[harmonic transition-state theory on RPBE//rev-vdW-DF2] reaction Ta(CH3)3Cl2* + AlCl3* → Ta(CH3)3Cl* + AlCl4* on the Al-terminated Al3Ta(110) surface (remark: an adsorbed state has a lower form, perhaps behind a barrier; the barrier may be too low, as DFT didn't follow the whole path): base-10 logarithm of the per-site forward rate constant in s⁻¹ at 200 °C and unit coverages = -0.3, base-10 logarithm of the per-site forward rate constant in s⁻¹ at 300 °C and unit coverages = 1.7, base-10 logarithm of the per-site forward rate constant in s⁻¹ at 400 °C and unit coverages = 3.1
[r²SCAN+rVV10] HF adsorbed on bare hexagonal La2O3(0001), coverage 0.83 per nm², reacted: split into F (on La) and H (on O), 1 F-H bond opened: nonlocal dispersion contribution to the adsorption energy = -0.08 eV
[transition-state theory on optB88-vdW//r²SCAN+rVV10] amorphous HfO2 with 6.7 OH per nm², dimethylbis(methylcyclopentadienyl)hafnium adsorbed on a full inhibitor layer of bis(dimethylamino)dimethylsilane (bound by SiMe2(NMe2)2 + H* → SiC4H12N* + C2H7N; 1.7 per nm²), 1.19 nm² cell, gas at 10 Pa (remark: not checked against measurements; crowded by its periodic images; one patch of a glass that a learned potential made; with estimated vibrations): log10 of the equilibrium fractional coverage by the intact molecule at 250 °C, ignoring reactions = -6.3
[HSE06 on r²SCAN geometries] amorphous In-Ga-Zn oxide (In:Ga:Zn = 4:1:1), O atom (bonded to 2 In and 1 Ga; 2.55 Å from the defect) at an O vacancy holding two H (charge 0; as two H on metals; the missing O was bonded to 3 In and 1 Ga; nearest metals In at 2.2 Å, In at 2.2 Å, In at 2.2 Å, Ga at 2.3 Å and In at 3.1 Å) (remark: such values missed their lab check; a learned potential made the glass): ¹⁷O quadrupolar coupling constant C_Q = 5.68 MHz
[r²SCAN+rVV10//rev-vdW-DF2] the reaction MoOBr* → MoO* + Br* on Si-terminated tetragonal MoSi2(112) (remark: this method puts whole depositions too far uphill): energy of reaction with all species adsorbed separately = 0.23 eV
[r²SCAN+rVV10] a-SiO2, reaction Si-O + NH3 → Si-NH2 + H-O of one molecule with one Si-O bond, mean value for 3 representative bonds (remark: this method missed its lab check on reaction energies; a learned potential made the glass): energy of the product minus that of the free molecule plus the empty glass = 0.97 eV
[rev-vdW-DF2] reaction Co(CH2CHCH2)(CO)3* + H* → Co(CO)3* + CH3CHCH2* on the Co/Si-terminated CoSi(100) surface (remark: the saddle is only one stage's, and another may be higher; DFT didn't follow the whole path): r(Co···C) of the scissile bond in the transition structure = 2.06 angstrom, d(C–H) at the transition state for the incipient bond = 1.73 angstrom, ν_imag of the transition state (magnitude, slab frozen) = 665 1/cm, net adsorbate charge at the transition state from Bader analysis = -0.60 e, zero-point energy correction to the forward activation energy = -0.02 eV
[RPBE//r²SCAN+rVV10] otherwise H-passivated Si(001)-2×1 surface, reaction Si2H6(g) → SiH3* + SiH3* (dissociative adsorption; SiH3 goes to the Si atom and SiH3 to the C atom) at the two atoms of one dimer (bare Si and bare C), cell cross-section 2.36 nm² parallel to the surface (remark: r2SCAN+rVV10 missed its lab check on barriers): Ea from the adsorbed state = 0.57 eV, apparent activation energy (TS relative to the separated reactants) = 0.88 eV, Ea,rev = 2.52 eV, energetic span of the reaction path (largest rise from any state to a later one) = 0.88 eV